DFT-HSE06 gives the Ti₂Ni₂GeSi (010) surface [Pmc2₁] (film thickness 14.0 Å) (remark: doubtful: it includes the strain energy of another functional's geometry) a specific surface energy of 2.6 J/m².
DFT-PBEsol predicts that the (110) surface of ScZrZn2 [P4/mmm] (4.6 Å film) has a calculated band-gap energy of 0.0 eV.
DFT-PBEsol gives the (110) surface of MnIr2Al3 [P4/mmm] (8.3 Å film) a vacuum work function of 4.9 eV.
HISS predicts that the KEuPdO₃ (100) surface [C2/m] (film thickness 12.6 Å) has a calculated band-gap energy of 3.1 eV.
r2SCAN+D3(BJ) predicts that an isolated sheet of Sr₂SnI₆ [C2/m] (1-layer-thick film) has a formation energy from the elements of -1.7 eV atom⁻¹.
HSEsol predicts that the MnNi₂ (001) surface [I4₁/amd] (film thickness 5.4 Å) (remark: doubtful) has a spin polarisation near the Fermi level of -15.85 %.
DFT-r2SCAN gives a neutral Se-site vacancy (site 1 of 5) in a sheet of Zr₄SnSe₁₀ (relative to the pure elements, supercell of 30 atoms) a defect formation energy of 2.8 eV.
DFT-r2SCAN gives Pb4S2SeTe [R-3m] a formation energy from the elements of -0.6 eV atom⁻¹.
DD-PBE0 gives MgCdZnO3 [P-4m2] a calculated largest spacing between adjacent energy levels near the Fermi level of 2.857 eV and a calculated gap between the highest occupied and lowest unoccupied levels of 2.857 eV.
HISS predicts that a neutral Sn-site vacancy in a sheet of SnTiO₃ (supercell of 30 atoms) (remark: doubtful) has an IP of 6.8 eV.
WC predicts that the (010) surface of Pd3AgTe [P21/m] (7.1 Å film) (remark: doubtful: it includes the strain energy of another functional's geometry) has a specific surface energy of 1.1 J/m².
BEEF-vdW gives a vanadium atom occupying a Bi lattice site (next to 3 S) in sulphotsumoite (Bi₃Te₂S) (on 1 of 18 sublattice sites) (remark: doubtful: the moment doesn't fit the electron count, so bands are partly filled on this k-mesh) a total spin moment ms of the cell of 2.221 Bohr magnetons and a largest local magnetic moment (spin contribution) of 1.978 Bohr magnetons.
mBEEF gives the (11-20) surface of CsRbCd2P2 [P-3m1] (6.6 Å film) (remark: doubtful: it includes the strain energy of another functional's geometry) a specific surface energy of 0.4 J/m².
HSEsol gives the Cs₂N₃Br (100) surface [P4/mbm] (film thickness 6.3 Å) an IP of 5.8 eV.
DFT-HSE06 predicts that the CmCl₃ (101̄0) surface [P6₃/m] (film thickness 6.4 Å) has a calculated band-gap energy of 5.5 eV.
DFT-HSE06 predicts that a H atom occupying an O lattice site (site 2 of 3) in Ba₂WO₃F₄ [Cc] (on 1 of 12 sublattice sites) has a calculated largest spacing between adjacent energy levels near the Fermi level of 3.070 eV, a calculated gap between the highest occupied and lowest unoccupied levels of 2.349 eV, a total spin moment ms of the cell of 1 Bohr magnetons and a largest local magnetic moment (spin contribution) of 0.394 Bohr magnetons.